Task: estimate the r2SCAN meta-GGA result for SnRu₂Lu₂ (C2/c, no. 15).
Answer: formation energy -0.52 eV/atom